Calculated properties

LaAu in Cmcm, at 0.5 GPa by PBEsol => lowest ω_opt(Γ) (< 0 if imaginary) 60.02 cm⁻¹
lanthanum lutetium oxide (LaLuO3) in P3m1, no. 156 by GW (G₀W₀@PBE) (remark: doubtful) => calculated energy gap 5.33 eV [lab value: LaLuO3 (perovskite, Pnma): optical gap 5.6 eV]
scandium indium nitride (ScInN2) in R-3m, no. 166 by r²SCAN => E_form -1.04 eV per atom
nickel hafnium oxide (NiHfO3) in R-3, no. 148 by AM05 => max. atomic spin moment ms 1.554 μ_B
Zn3MgS2Se2 in P3m1, no. 156, +3% uniaxial deformation along [1-100] by LDA => calculated energy gap 1.25 eV
mercury vanadium sulfide (HgV2S4) in Fd-3m, no. 227 by MACE-MPA-0 (machine-learned potential) => E_form -0.66 eV per atom
tin germanide (SnGe) in I-4m2, no. 119, under biaxial strain of +1% in the (110) plane by PBEsol => near-Fermi-level density of states (DOS, window half-width ≈ 0.2 eV) 0.463 states/eV per atom, average vF 11.98 10⁵ m/s
TaNbO5 in P2/m, +2.4% biaxial strain in the (001) plane by PET-MAD-S 1.6 (machine-learned potential) => E_strained − E_unstrained 2.910 meV/atom, average in-plane stress (tensile positive) 1.149 GPa
potassium tantalum niobium oxide (K2TaNbO6) in P4/mmm, no. 123 by RPBE => atomic volume 13.3 A^3/atom
PtTi2S3Se3, 2D sheet by r²SCAN => ionization potential 5.73 eV
CrTaC2 in R-3m, spins alternating (11-20) planes by PBEsol => near-Fermi-level density of states (DOS, window half-width ≈ 0.4 eV) 0.447 states/eV per atom, max. atomic spin moment ms 1.579 μ_B, energy difference ΔE relative to the ferromagnetically initialised solution -12.26 meV per Cr atom
W3MoSi8 in C2/m, at 10 GPa by revTPSS => near-Fermi-level density of states (DOS, window half-width ≈ 0.4 eV) 0.107 states/eV per atom